Computed values

RbBa₂(N₃)₅ (P2/c, no. 13) | DFT (r2SCAN) (remark: without LO-TO splitting) | highest Γ-point phonon frequency 2184 cm⁻¹
AgCuGeSe₃ (Cc, no. 9) | DFT (r2SCAN) (remark: without LO-TO splitting) | highest Γ-point phonon frequency 280 cm⁻¹
Ru₂O₅ (C2/m, no. 12) | DFT (r2SCAN) (remark: without LO-TO splitting) | highest Γ-point phonon frequency 812 cm⁻¹
ScSe5 (Cmcm) | r2SCAN+rVV10 (remark: has imaginary modes; without LO-TO splitting) | highest Γ-point phonon frequency 324 cm⁻¹
Rb₃Ac(BO₃)₂ (P3̄m1, no. 164) | DFT (r2SCAN) (remark: has imaginary modes; without LO-TO splitting) | highest Γ-point phonon frequency 1194 cm⁻¹
CaBi₂Se₄ (R3̄m, no. 166) | r2SCAN+rVV10 (remark: without LO-TO splitting) | highest Γ-point phonon frequency 229 cm⁻¹
GaPO2S2 (C2) | DFT (r2SCAN) (remark: without LO-TO splitting) | highest Γ-point phonon frequency 1033 cm⁻¹
CuInGeSe₄ (I4̄, no. 82) | r2SCAN+rVV10 (remark: without LO-TO splitting) | highest Γ-point phonon frequency 272 cm⁻¹
NiIr2 (Immm) | DFT (r2SCAN) (remark: without LO-TO splitting) | highest Γ-point phonon frequency 218 cm⁻¹
RbVBr₃ (P6₃cm, no. 185) | r2SCAN+U+rVV10 (remark: without LO-TO splitting) | highest Γ-point phonon frequency 257 cm⁻¹
SrCaZnAs₂ (Cmc2₁, no. 36) | r2SCAN+rVV10 (remark: without LO-TO splitting) | highest Γ-point phonon frequency 263 cm⁻¹
SrGaAlS4 (P4/nbm) | DFT (r2SCAN) (remark: without LO-TO splitting) | highest Γ-point phonon frequency 488 cm⁻¹